Formula  Case  Theory  Remark  Result
amorphous In-Ga-Zn oxide (In:Ga:Zn = 1:3:6)  O atom (bonded to 1 Ga and 3 Zn; 3.01 Å from the defect) at interstitial H (charge -1; as H on metal; nearest metals Zn at 1.6 Å, Zn at 1.7 Å, Ga at 2.3 Å, Zn at 2.8 Å and In at 3.1 Å)  r2SCAN  such values missed their lab check; a learned potential made the glass; usually not the lowest form at this charge  ¹⁷O quadrupole coupling C_Q (eQV_zz/h) 2.45 MHz; quadrupole asymmetry parameter η 0.47
amorphous InGaZnO_x (In/Ga/Zn molar ratio 2/3/1)  O atom (bonded to 1 In and 2 Ga; 2.75 Å from the defect) at interstitial H (charge -1; as a hydroxyl; nearest metals Ga at 2.5 Å, Ga at 2.6 Å, Ga at 2.6 Å, In at 2.9 Å and In at 2.9 Å)  r2SCAN  such values missed their lab check; a learned potential made the glass; it may ionize in a larger cell; metals trap two of the electrons, and in HSE06 such forms are almost never as stable as charge +1  ¹⁷O quadrupole coupling C_Q (eQV_zz/h) 5.07 MHz; quadrupole asymmetry parameter η 0.19
InGaZnO4 in the amorphous state  O atom (bonded to 2 In, 1 Ga and 1 Zn; 3.07 Å from the defect) at an O vacancy holding one H (charge +1; as H on metal; the missing O was bonded to 1 Ga and 3 Zn; nearest metals Zn at 1.8 Å, Zn at 1.9 Å, Zn at 2.6 Å, Ga at 3.0 Å and In at 3.4 Å)  LAK on r2SCAN geometries  such values missed their lab check; a learned potential made the glass  ¹⁷O quadrupole coupling C_Q (eQV_zz/h) -1.32 MHz
amorphous InGaZnO_x (In/Ga/Zn molar ratio 5/1/6)  O atom (bonded to 2 In and 2 Zn; 3.68 Å from the defect) at an O vacancy holding one H (charge -1; as H on metal; the missing O was bonded to 2 In and 2 Zn; nearest metals Zn at 1.9 Å, In at 2.1 Å, In at 2.1 Å, Zn at 2.5 Å and In at 3.2 Å)  r2SCAN  such values missed their lab check; a learned potential made the glass; it may ionize in a larger cell; metals trap two of the electrons, and in HSE06 such forms are almost never as stable as charge +1  ¹⁷O quadrupole coupling C_Q (eQV_zz/h) 2.55 MHz; quadrupole asymmetry parameter η 0.86
amorphous In-Ga-Zn oxide (In:Ga:Zn = 1:3:2)  O atom (bonded to 1 In, 1 Ga and 1 Zn; 3.12 Å from the defect) at an O vacancy (charge +2; the missing O was bonded to 2 In, 1 Ga and 1 Zn; nearest metals Ga at 2.1 Å, In at 2.3 Å, Zn at 2.5 Å, In at 2.7 Å and Ga at 3.6 Å)  LAK on r2SCAN geometries  such values missed their lab check; a learned potential made the glass; includes a lasting rearrangement of the glass  ¹⁷O quadrupole coupling C_Q (eQV_zz/h) 4.63 MHz
amorphous In-Ga-Zn oxide (In:Ga:Zn = 4:2:3)  O atom (bonded to 1 Ga and 2 Zn; 2.40 Å from the defect) at interstitial H (charge -1; as a hydroxyl; nearest metals Zn at 2.4 Å, Zn at 2.4 Å, Ga at 2.5 Å, Zn at 2.6 Å and Ga at 2.8 Å)  HSE06 on r2SCAN geometries  such values missed their lab check; a learned potential made the glass; it may ionize in a larger cell; metals trap two of the electrons, and in HSE06 such forms are almost never as stable as charge +1  ¹⁷O quadrupole coupling C_Q (eQV_zz/h) 5.99 MHz
gallium zinc oxide (amorphous, 1 Ga per 2 Zn)  O atom (bonded to 1 Ga and 3 Zn at 1.87 to 2.16 Å), quenched, defect-free, sample ID 1  r2SCAN  such values missed their lab check; a learned potential made the glass  ¹⁷O quadrupole coupling C_Q (eQV_zz/h) 3.31 MHz; quadrupole asymmetry parameter η 0.62
amorphous InGaZnO_x (In/Ga/Zn molar ratio 1/1/4)  O atom (bonded to 1 In, 1 Ga and 1 Zn; 2.94 Å from the defect) at an O vacancy holding one H (charge +1; as H on metal; the missing O was bonded to 1 Ga and 2 Zn; nearest metals Zn at 1.9 Å, Ga at 1.9 Å, Zn at 2.3 Å, Zn at 3.5 Å and In at 3.6 Å)  r2SCAN  such values missed their lab check; a learned potential made the glass  ¹⁷O quadrupole coupling C_Q (eQV_zz/h) -4.22 MHz; quadrupole asymmetry parameter η 0.65
amorphous In-Ga-Zn oxide (In:Ga:Zn = 2:1:1)  O atom (bonded to 1 In, 1 Ga and 1 Zn at 1.82 to 2.09 Å), defect-free, quenched sample 1  LAK on r2SCAN geometries  such values missed their lab check; a learned potential made the glass  ¹⁷O quadrupole coupling C_Q (eQV_zz/h) 5.16 MHz
indium gallium oxide (amorphous, 1 In per 2 Ga)  O atom (bonded to 2 In and 2 Ga at 1.92 to 2.29 Å), quenched, defect-free, sample ID 1  r2SCAN with semicore states  such values missed their lab check; a learned potential made the glass  ¹⁷O quadrupole coupling C_Q (eQV_zz/h) 2.76 MHz
amorphous In-Ga-Zn oxide (In:Ga:Zn = 1:2:1)  O atom (bonded to 2 In and 1 Zn; 2.78 Å from the defect) at an O vacancy holding two H (charge 0; as two H on metals; the missing O was bonded to 1 Ga and 3 Zn; nearest metals Zn at 1.7 Å, Zn at 1.9 Å, Zn at 1.9 Å, Ga at 2.4 Å and In at 3.5 Å)  HSE06 on r2SCAN geometries  such values missed their lab check; a learned potential made the glass; includes a lasting rearrangement of the glass  ¹⁷O quadrupole coupling C_Q (eQV_zz/h) 5.81 MHz
amorphous In-Ga oxide (In:Ga = 1:5)  O atom (bonded to 3 Ga; 3.94 Å from the defect) at interstitial H (charge +1; as a hydroxyl; nearest metals Ga at 2.4 Å, Ga at 2.5 Å, In at 2.5 Å, Ga at 2.8 Å and Ga at 2.9 Å)  HSE06 on r2SCAN geometries  such values missed their lab check; a learned potential made the glass  ¹⁷O quadrupole coupling C_Q (eQV_zz/h) 6.34 MHz
indium zinc oxide (amorphous, 1 In per 1 Zn)  O atom (bonded to 2 In and 2 Zn at 1.92 to 2.49 Å), quenched, defect-free, sample ID 3  LAK on r2SCAN geometries  such values missed their lab check; a learned potential made the glass  ¹⁷O quadrupole coupling C_Q (eQV_zz/h) 1.33 MHz
In2O3 in the amorphous state  O atom (bonded to 3 In at 2.05 to 2.11 Å), quenched, defect-free, sample ID 3  HSE06 on r2SCAN geometries  such values missed their lab check; a learned potential made the glass  ¹⁷O quadrupole coupling C_Q (eQV_zz/h) 5.39 MHz
amorphous In-Ga oxide (In:Ga = 3:1)  O atom (bonded to 3 In; 2.96 Å from the defect) at an O vacancy (charge 0; the missing O was bonded to 4 In; nearest metals In at 1.9 Å, In at 2.1 Å, In at 2.3 Å, In at 3.0 Å and Ga at 3.2 Å)  LAK on r2SCAN geometries  such values missed their lab check; a learned potential made the glass; it may ionize in a larger cell  ¹⁷O quadrupole coupling C_Q (eQV_zz/h) 4.52 MHz
amorphous In-Ga-Zn oxide (In:Ga:Zn = 1:4:1)  O atom (bonded to 1 In and 2 Ga; 3.42 Å from the defect) at an O vacancy (charge +2; the missing O was bonded to 1 In and 2 Ga; nearest metals Ga at 2.4 Å, In at 2.5 Å, Ga at 2.9 Å, Ga at 2.9 Å and Ga at 3.3 Å)  HSE06 on r2SCAN geometries  such values missed their lab check; a learned potential made the glass  ¹⁷O quadrupole coupling C_Q (eQV_zz/h) 5.85 MHz